Calculated properties

* Mg3Pd3SnSb2 (space group P3m1), wavelength: 633, thickness: 10: DFT-PBEsol lowest principal plasma energy 4.27 eV, photon-energy span of the optically clear window above the lowest-lying plasmon mode 0.00 eV, reflectivity at 633 nm 70 %, LSPR quality factor −ε′/ε″ (λ = 633 nm) 1.95, CIELAB lightness 60, colour coordinate a* 48
* Na3MgP (space group P4/nmm): r²SCAN+rVV10 lowest principal plasma energy 1.09 eV, solar-weighted absorptance of a planar surface 50 %, LSPR quality factor −ε′/ε″ (λ = 633 nm) 1.35, reflectivity at 633 nm 39 %
* Sr6PdPt (space group Fm-3m), wavelength: 633, thickness: 10: DFT-PBE lowest principal plasma energy 1.71 eV, photon-energy span of the optically clear window above the lowest-lying plasmon mode 0.00 eV, reflectivity at 633 nm 52 %, LSPR quality factor −ε′/ε″ (λ = 633 nm) 0.52, CIELAB lightness 80, colour coordinate a* -9
* Hg3TaS2 (space group R3m), wavelength: 633, thickness: 10: DFT-r2SCAN lowest principal plasma energy 1.83 eV, reflectivity at 633 nm 38 %, LSPR quality factor −ε′/ε″ (λ = 633 nm) 0.00, CIELAB lightness 70, colour coordinate a* -2, b* component in CIE L*a*b* color space -1
* BaRhN (space group P4/mmm), wavelength: 633, thickness: 10: r²SCAN+D3 lowest principal plasma energy 0.98 eV, reflectivity at 633 nm 50 %, LSPR quality factor −ε′/ε″ (λ = 633 nm) 0.00, CIELAB lightness 74, colour coordinate a* 2, b* component in CIE L*a*b* color space 4
* CsScI3 (space group P63/mmc): r²SCAN+rVV10 lowest principal plasma energy 0.85 eV, solar-weighted absorptance of a planar surface 83 %, LSPR quality factor −ε′/ε″ (λ = 633 nm) 0.00
* InTaS2 (space group P-6m2), wavelength: 633, thickness: 10: DFT-r2SCAN lowest principal plasma energy 2.41 eV, reflectivity at 633 nm 32 %, LSPR quality factor −ε′/ε″ (λ = 633 nm) 0.00, CIELAB lightness 63, colour coordinate a* 3, b* component in CIE L*a*b* color space -11
* SrZnSb2 (space group P4/nmm), wavelength: 555, thickness: 10: DFT-PBEsol lowest principal plasma energy 0.77 eV, ratio of the second-largest to the largest principal plasma energy 1, reflectivity at 555 nm 42 %, LSPR quality factor −ε′/ε″ (λ = 555 nm) 0.00, CIELAB lightness 71, colour coordinate a* -3